aqueous SiF3-OSiH3 + H3PO4 + H3O⁺ reaction (Si–O cleavage, SiO2 cluster model), 3 further explicit waters, etchant at 1 mol/L, its parts already together, associative path; ωB97M-V/C-PCM//B3LYP-D4 (remark: this method missed its lab check; the change with temperature is unreliable; rough, as its top isn't a saddle); log10 of the Eyring rate per bond in s⁻¹ (80 °C, 1 mol/L of preassociated etchant): 1.6; log10 of the Eyring rate per bond in s⁻¹ (160 °C, 1 mol/L of preassociated etchant): 2.0
fluorine substituting for oxygen in amorphous InGaZnO4 with a low density of 5.24 g/cm³, at an O site originally bonded to Ga at 1.91 Å, Zn at 1.95 Å, In at 2.17 Å; DFT (r2SCAN) (remark: a learned potential made the glass; not checked against measurements; one site in one model); reaction energy of filling the O vacancy (negative if favourable) (from ½F2, charge 0 when empty and +1 when filled, Fermi level at the conduction band minimum): -4.52 eV; reaction energy of filling the O vacancy (negative if favourable) (from ½F2, charge +2 when empty and +1 when filled, Fermi level at the conduction band minimum): -5.05 eV
gas-phase addition of SiH4 to WOF4 to form WH(SiH3O)F4; transition-state theory with Eckart tunneling on PBE0-D3(BJ)//ωB97X-D3(BJ) (remark: not checked against measurements; may be far slower at low pressure); log10 of the rate constant in cm³ molecule⁻¹ s⁻¹ (100 °C, high-pressure limit): -27.5; log10 of the rate constant in cm³ molecule⁻¹ s⁻¹ (200 °C, high-pressure limit): -24.4; log10 of the rate constant in cm³ molecule⁻¹ s⁻¹ (300 °C, high-pressure limit): -22.4; log10 of the rate constant in cm³ molecule⁻¹ s⁻¹ (400 °C, high-pressure limit): -20.9
otherwise H-covered Si(001)-2×1, reaction Si3H8(g) → SiH(SiH3)2* + H* (dissociative adsorption) at the two atoms of one dimer (bare Ge and bare Ge), 2.36 nm² cell; transition-state theory on HSE06-D3(BJ)//r2SCAN+rVV10 (remark: r2SCAN+rVV10 missed its lab check on barriers); log10 of the rate constant of crossing the barrier in s⁻¹ (from the adsorbed state, 800 °C): 9.9; log10 of the rate constant of crossing the barrier in s⁻¹ (from the adsorbed state, 1000 °C): 10.3
clean α-MoO3(010) surface with an adsorbed Rh_4 cluster, lowest form found, unreacted with the surface; HSE06+D3(BJ)//r2SCAN+rVV10 (remark: the same calculation in r2SCAN+rVV10 missed its lab check; an atom lies within the surface; the program warned about an electronic state); binding energy per atom against isolated adatoms (positive if bound): 0.30 eV; binding energy per atom against free atoms (positive if bound): 3.21 eV; energy to split into adsorbed clusters of 2 and 2 atoms: 1.12 eV
polar orthorhombic (Pca21) HfO2, clamped to the polar phase's (001) plane at +3% biaxial strain, in its own lowest orientation; DFT (PBEsol) (remark: not checked against measurements); shortest edge of the pseudocubic cell: 4.927 Å; middle edge of the pseudocubic cell: 5.168 Å; longest edge of the pseudocubic cell: 5.385 Å
V_O defect in amorphous In-Ga-Zn oxide, In/Ga/Zn = 1/1/2, 162-atom sample no. 5; DD-PBE0 (remark: a learned potential made the glass; not checked against measurements); transition level below conduction band (+2/0, between each charge's most stable site): 0.59 eV
non-crystalline In–Ga–Zn oxide with [In]:[Ga]:[Zn] = 3:1:2, O atom (bonded to 2 In and 2 Zn; to 3 In and 1 Zn without the defect; 2.02 Å from the defect) at an O vacancy (charge +2; the missing O was bonded to 2 In and 2 Zn; nearest metals Zn at 2.1 Å, In at 2.4 Å, In at 2.5 Å, Zn at 2.5 Å and In at 3.2 Å); DFT (r2SCAN) (remark: such values missed their lab check; a learned potential made the glass); quadrupole coupling C_Q of ¹⁷O: 2.09 MHz; field-gradient asymmetry η: 0.82
(Al, Li) co-doped rutile TiO2 (1 Ti-site Al and 1 interstitial Li in 8 f.u.), lowest arrangement found, stress-free, space group P1; r2SCAN+rVV10 (remark: not checked against measurements); effective coordination number of Al: 5.7; largest displacement of Al from its ideal site: 0.14 Å; largest displacement of O from its ideal site: 0.15 Å; mean bond length of Li: 1.906 Å; shortest bond of Li: 1.813 Å; effective coordination number of Li: 4.7
gaseous VCl3(OEt), name: trichloro(ethoxo)vanadium; ωB97M-V//ωB97X-D3(BJ) (remark: not checked against measurements; far from the other functionals); anion vertical detachment energy: 4.01 eV
gas-phase dissociative electron attachment e⁻ + TeCl(NHMe) → TeCl⁻ + NHMe; B2GP-PLYP-D3(BJ)//ωB97X-D3(BJ) (remark: not checked against measurements); thermochemical threshold energy at 0 K: -0.08 eV
bare Si(100), with buckled dimers (p(2×2)), N atom (bonded to H and 2 Si, and to Si of the surface) of intact adsorbed SiMe3(NHSiMe3), coverage 0.85 per nm²; r2SCAN+rVV10 (remark: at best metastable, as a reacted form is lower); bond length N-H: 1.04 Å; shortest bond length N-Si: 1.84 Å; longest bond length N-Si: 1.86 Å; bond length N-Si (to the surface): 1.98 Å; height above the adsorbate-free surface's top heavy atom: 1.6 Å
CH3CHO on Si-terminated CoSi2(111); detailed balance with unit sticking on optB88-vdW//rev-vdW-DF2 (remark: the same calculation in rev-vdW-DF2 missed its lab check on binding energies); log10 of the desorption rate constant in s⁻¹ (200 °C): 7.4; log10 of the desorption rate constant in s⁻¹ (300 °C): 9.2; log10 of the desorption rate constant in s⁻¹ (400 °C): 10.5
clean Co(0001), reaction SiMe3* → SiMe2* + Me* (further dissociation; following SiMe3(NMe2) → SiMe3* + NMe2*; the grafted Si is bonded to three Co of the surface), 0.84 nm² cell; r2SCAN+rVV10 (remark: not checked against measurements); activation barrier: 0.45 eV; reverse barrier: 0.19 eV
WC-type TaN, Mn_Ta center; DFT (PBEsol) (remark: not checked against measurements); relaxation volume: -2.9 Å³; local moment on the solute: 2.6 μB; change in the total moment from the defect: 2.1 μB; slope of the formation energy with tensile biaxial strain in the (001) plane: 59 meV/%; slope of the formation energy with tensile strain under uniaxial stress along [100]: 21 meV/%
nitrogen loss from adsorbed HCN (HCN* → CH* + N*) on the Ni/Si-terminated NiSi(010) slab with bulk axes b < a < c; rev-vdW-DF2 (remark: not checked against measurements); reaction energy (each species adsorbed separately): -0.76 eV